First-principles data

When the protolytic elimination of CH4 from Sn(CH3)4 + CH3OH to form Sn(CH3O)(CH3)3 in the gas phase is calculated with PW6B95-D3(BJ)//ωB97X-D3(BJ) (remark: the same calculation in ωB97M-V missed its lab check on activation energies), the ΔH‡(298 K) relative to separated reactants on the singlet surface is 131.0 kJ/mol.
When the gas-phase protolysis W(NH2)Cl5 + NH3 → W(NH2)2Cl4 + HCl is calculated with ωB97M-V//ωB97X-D3(BJ) (remark: this method missed its lab check on activation energies), the ΔH‡(298 K) relative to separated reactants on the singlet surface is 30.4 kJ/mol.
When the gas-phase ligand exchange Ru(Me-amd)2(CO)2 + SiH2I2 → Ru(Me-amd)I(CO)2 + SiH2IN(C(CH3)(NCH3))(CH3) (Me-amd: N,N'-dimethylacetamidinate) is calculated with r2SCAN-D4//ωB97X-D3(BJ) (remark: not checked against measurements), the ΔH‡(298 K) relative to separated reactants on the singlet surface is 0.6 kJ/mol.
We ran ωB97M-V//ωB97X-D3(BJ) on the gas-phase silylation Sc(Me-amd)3 + SiH4 → Sc(Me-amd)2(SiH3) + HMe-amd (HMe-amd: N,N'-dimethylacetamidine, Me-amd: N,N'-dimethylacetamidinate) (remark: not checked against measurements; the saddle lies below the separated products) and found that its ΔH‡(298 K) relative to separated reactants on the singlet surface is 101.7 kJ/mol.
When the gas-phase abstraction by CH3 from Ru(cymene)(tmm), giving Ru(cyclo[C(CH(CH3)2)CHCHC(CH2)CHCH])(tmm) and CH4 (cymene: p-cymene, tmm: trimethylenemethane) is calculated with ωB97M-V//ωB97X-D3(BJ) (remark: this method missed its lab check on activation energies), the Δ‡H at 298 K (doublet PES, referenced to separated reactants) is 46.4 kJ/mol.
We ran r2SCAN-D4//ωB97X-D3(BJ) on the vapor-phase conversion of GeCl3CH2CH3 and Zn(C2H5)2 into GeCl2(CH2CH3)2 and Zn(C2H5)Cl by exchange of ligands (remark: not checked against measurements) and found that its ΔH‡(298 K) relative to separated reactants on the singlet surface is 58.0 kJ/mol.
We ran PBE0-D3(BJ)//ωB97X-D3(BJ) on the gas-phase protolysis SiH(N(CH3)2)3 + CH3OH → SiH(N(CH3)2)2(OCH3) + HN(CH3)2 (remark: the same calculation in ωB97M-V missed its lab check on activation energies) and found that its ΔH‡(298 K) relative to separated reactants on the singlet surface is 54.8 kJ/mol.
We ran PBE0-D3(BJ)//ωB97X-D3(BJ) on the protolytic elimination of CH4 from SiH(CH3)3 + H2 to form SiH2(CH3)2 in the gas phase (remark: the same calculation in ωB97M-V missed its lab check on activation energies) and found that its ΔH‡(298 K) relative to separated reactants on the singlet surface is 275.2 kJ/mol.
When the protolytic elimination of HF from Nb(CH3O)F4 + CH3OH to form Nb(CH3O)2F3 in the gas phase is calculated with PBE0-D3(BJ)//ωB97X-D3(BJ) (remark: the same calculation in ωB97M-V missed its lab check on activation energies; the saddle lies below the separated products), the ΔH‡(298 K) relative to separated reactants on the singlet surface is -4.7 kJ/mol.
We ran PW6B95-D3(BJ)//ωB97X-D3(BJ) on the gas-phase protolysis TiHCpCl2 + H2 → TiH2CpCl + HCl (remark: the same calculation in ωB97M-V missed its lab check on activation energies; the saddle lies below the separated products) and found that its ΔH‡(298 K) relative to separated reactants on the singlet surface is 169.5 kJ/mol.
When the gas-phase protolysis Ir(acac)(cod) + HCOOH → Ir(HCOO)(cod) + Hacac (Hacac: acetylacetone (enol), acac: acetylacetonate, cod: 1,5-cyclooctadiene) is calculated with ωB97M-V//ωB97X-D3(BJ) (remark: this method missed its lab check on activation energies; the saddle lies below the separated products), the ΔH‡(298 K) relative to separated reactants on the singlet surface is -5.0 kJ/mol.
When the protolytic elimination of HI from TaI5 + CH3CH2OH to form Ta(CH3CH2O)I4 in the gas phase is calculated with r2SCAN-D4//ωB97X-D3(BJ) (remark: the same calculation in ωB97M-V missed its lab check on activation energies), the ΔH‡(298 K) relative to separated reactants on the singlet surface is -16.9 kJ/mol.
We ran PW6B95-D3(BJ)//ωB97X-D3(BJ) on the protolytic elimination of HCl from Ti(OH)3Cl + H2O to form Ti(OH)4 in the gas phase (remark: the same calculation in ωB97M-V missed its lab check on activation energies; the saddle lies below the separated products) and found that its ΔH‡(298 K) relative to separated reactants on the singlet surface is 22.4 kJ/mol.
When the vapor-phase oxidative addition (OA) step RhCl(PF3) + PH3 → RhH(PH2)Cl(PF3) is calculated with PBE0-D3(BJ)//ωB97X-D3(BJ) (remark: the same calculation in ωB97M-V missed its lab check on activation energies), the Δ‡H at 298 K (triplet PES, referenced to separated reactants) is -37.8 kJ/mol.
When the gas-phase abstraction Ru(cymene)(chd) + CH3 → Ru(cyclo[C(C(CH3)2)CHCHC(CH3)CHCH])(chd) + CH4 (chd: 1,3-cyclohexadiene, cymene: p-cymene) is calculated with PBE0-D3(BJ)//ωB97X-D3(BJ) (remark: the same calculation in ωB97M-V missed its lab check on activation energies), the Δ‡H at 298 K (doublet PES, referenced to separated reactants) is 15.4 kJ/mol.
We ran ωB97M-V//ωB97X-D3(BJ) on the vapor-phase conversion of Pt(CH2CHCH2)2 and Ga(CH3)3 into Pt(CH2CHCH2)(CH3) and Ga(CH2CHCH2)(CH3)2 by exchange of ligands (remark: not checked against measurements; the saddle lies below the separated products; a lower saddle may exist) and found that its ΔH‡(298 K) relative to separated reactants on the singlet surface is 41.8 kJ/mol.